Simulation summary

1. wurtzite ZnO in No. 186, nearest-neighbor Ag_Zn–Na_Zn pair, charge -1, spin 1/2, about Cs symmetry, nucleus: Na with 4 O at 2.17 to 2.25 Å, part of the defect, 2.96 Å from the atom with the most spin: DD-PBE0 on HSE06 geometries (remark: sensitive to the k-mesh) quadrupole coupling eQVzz/h of ²³Na 1.59 MHz, net spin on the atom (in its Voronoi cell) 0.003 electrons
2. aqueous conversion of [GaF3(OH)(H2O)]⁻ (trigonal bipyramidal, singlet) to [GaF3(OH)(H2O)2]⁻ (octahedral, singlet), balanced by liquid water: ωB97M-V/SMD//B3LYP-D4 with no outer waters (remark: not checked against measurements) standard Gibbs energy change at 25 °C 22.3 kJ/mol
3. monoclinic ZrO2 in No. 14, nearest-neighbor Si_Zr–Y_Zr pair, charge 0, spin 1/2, about C1 symmetry, nucleus: Zr with 7 O at 2.05 to 2.22 Å, 2.19 Å from the atom with the most spin: DD-PBE0 on HSE06 geometries (remark: a lower, rearranged state exists; the isotropic part is numerically unsure by about 3 MHz; the isotropic part lacks core polarization) isotropic ⁹¹Zr hyperfine coupling a 13.9 MHz
4. polar o-HfO2 with 6.25% of the cations replaced by Nd and 1.56% of the O sites left vacant as compensation, (111) film at -2% biaxial strain, one quasi-random Hf30Nd2O63 cell, lowest unconstrained path found for polarization reversal in 32 formula units: r2SCAN+rVV10 (remark: not checked against measurements) switching barrier 32.8 meV per formula unit
5. a-Ga-Zn-O (cation ratio Ga:Zn = 2:1), O atom (bonded to 1 Ga and 2 Zn; 2.74 Å from the defect) at an O vacancy with one H 4.1 Å away (charge -1; as H on metal; the missing O was bonded to 2 Ga and 1 Zn; the metals nearest to the vacant site are Zn at 1.3 Å, Ga at 1.4 Å, Ga at 2.5 Å, Ga at 3.3 Å and Ga at 3.7 Å): LAK on r2SCAN geometries (remark: such values missed their lab check; a learned potential made the glass; metals trap two of the electrons; includes a lasting rearrangement of the glass) quadrupole coupling C_Q of ¹⁷O 4.71 MHz
6. interstitial Ga impurity in hydrogenated silicon carbonitride dielectric (amorphous SiCN:H, [H] = 21 at.%), charge +3, Fermi level at mid-gap, mean over cells' lowest sites: PBEsol on r2SCAN geometries (remark: not checked against measurements; the glass is a bond-switching model; the guest binds to a flaw of the glass in some cells; the glass settled further in some cells) solution energy (against bulk Ga) 3.38 eV, solution energy (against a free Ga atom) 0.32 eV
7. a-In-Ga-O (cation ratio In:Ga = 1:5), O atom (bonded to 1 In and 2 Ga; 3.91 Å from the defect) at an O vacancy (charge +2; the missing O was bonded to 3 Ga; nearest metals Ga at 2.1 Å, Ga at 2.3 Å, Ga at 2.7 Å, Ga at 2.7 Å and Ga at 3.8 Å): r2SCAN (remark: not checked against measurements; a learned potential made the glass; without the cell's charged background, about 0.2 eV higher per unit of positive charge; with the core hole its sign may differ) initial-state O 1s binding-energy shift (relative to its element's mean in the defect-free film) -0.04 eV, initial-state O 1s binding-energy shift (relative to the same atom without the defect) 0.53 eV
8. a-In-Zn-O (cation ratio In:Zn = 1:1), O atom (bonded to 2 In and 1 Zn; 3.85 Å from the defect) at an O vacancy (charge +2; the missing O was bonded to 1 In and 2 Zn; nearest metals Zn at 2.0 Å, Zn at 2.1 Å, In at 2.2 Å, Zn at 3.4 Å and Zn at 3.6 Å): r2SCAN (remark: not checked against measurements; a learned potential made the glass; without the cell's charged background, about 0.2 eV higher per unit of positive charge; with the core hole its sign may differ) initial-state O 1s binding-energy shift (relative to its element's mean in the defect-free film) -0.07 eV, initial-state O 1s binding-energy shift (relative to the same atom without the defect) 0.17 eV